DFT results

triclinic WLiO₂ (space group P1̄, No. 2) was studied in DFT (r2SCAN), where its volume per atom equals 9.3 Å³/atom.
an orthorhombic SrBa₂O₃(100) slab (space group Pnma, No. 62) was studied in DFT (r2SCAN), where its semilocal ionization energy equals 3.47 eV and its E_vac − E_CBM (semilocal DFT) equals 0.79 eV.
Within DFT (r2SCAN), tetragonal SnBa₃O₅ (space group P4/mmm, No. 123) is found to have a net magnetic moment μ of 0.00 Bohr magnetons per atom.
orthorhombic HfLu₂CaSe₆ (space group Cmcm, No. 63) was studied in DFT (r2SCAN), where its net magnetic moment μ equals 0.00 Bohr magnetons per atom.
rhombohedral Bi₂Sc₃N₂ (space group R3̄m, No. 166) was studied in DFT (r2SCAN), where its rigidity modulus equals 32 GPa and its Young's modulus equals 80 GPa.
Within DFT (r2SCAN), a tetragonal BiAl₇Ga₈As₁₆(110) slab (space group I4̄2m, No. 121) is found to have a surface energy γ of 0.58 J/m².
Within r2SCAN+rVV10, Sc2CuS (space group Cmcm) is found to have a volume per atom of 17.6 Å³/atom.
Sc4VC4 (space group C2/m) was studied in DFT (r2SCAN), where its volumetric mass density equals 3.89 g/cm^3, its signed distance to the hull of all other phases (positive above) equals 118 meV/atom, its E_coh equals 6.22 eV atom⁻¹ and its DOS at the Fermi level equals 0.14 per eV per atom.
CsAlS4 (space group P4/ncc) was studied in hybrid DFT (HSE06), where its computed band gap equals 3.07 eV.
cubic HfCs₆TeF₈ (space group Fm3̄m, No. 225) was studied in r2SCAN+rVV10, where its volume per atom equals 26.2 Å³/atom.
Ca4MgSe5 (space group I4/m) was studied in DFT (r2SCAN), where its total (electronic + ionic) dielectric constant ε0 for screening of a point charge equals 21.0.
monoclinic WCa₂TeO₈ (space group P2, No. 3) was studied in DFT (r2SCAN), where its enthalpy of formation equals -2.39 eV atom⁻¹.
Within DFT (r2SCAN), tetragonal Pd₃La₅ (space group I4/mcm, No. 140) is found to have a largest local moment of 0.14 Bohr magnetons, a volume magnetization μ0M of 0.08 T, a modulus of the electron spin polarization P(EF) of 11 % and a ferromagnetic stabilization energy relative to the lowest competing magnetic order of 9 meV per magnetic atom.
rhombohedral WMgN₂ (space group R3m, No. 160) was studied in hybrid DFT (HSE06), where its computed minimum direct band gap equals 1.83 eV and its computed band gap in the presence of spin-orbit coupling equals 0.86 eV.
Within r2SCAN+rVV10, trigonal Cd₄₁Hg₅Te (space group P3, No. 143) is found to have a computed band gap of 0.00 eV.
Within r2SCAN+rVV10, AgW19Te6Se32 (space group R3) is found to have a volumetric mass density of 8.77 g/cm^3, an E_coh of 5.02 eV atom⁻¹ and a DOS at the Fermi level of 0.165 per eV per atom.